{"compound": "ordered Na1.5Li1.5ScF6", "space_group": "Ia-3d", "method": "r²SCAN", "bulk modulus B [GPa]": 45}
{"compound": "WYSr2O6", "space_group": "C2/m", "method": "r2SCAN+U", "bulk modulus B [GPa]": 149}
{"compound": "CsKAuSb", "space_group": "P21/m", "method": "r2SCAN+rVV10", "bulk modulus B [GPa]": 20}
{"compound": "K2PbO2", "space_group": "P-1", "method": "r²SCAN", "bulk modulus B [GPa]": 24}
{"compound": "Chevrel phase Mo6TmSe8", "method": "r²SCAN", "bulk modulus B [GPa]": 82}
{"compound": "Sc3MgS4", "space_group": "I4/mmm", "method": "r²SCAN", "bulk modulus B [GPa]": 99}
{"compound": "L21 FeCo2Si", "method": "r²SCAN", "bulk modulus B [GPa]": 227}
{"compound": "WS8Cl6", "space_group": "P-1", "method": "r2SCAN+rVV10", "bulk modulus B [GPa]": 12}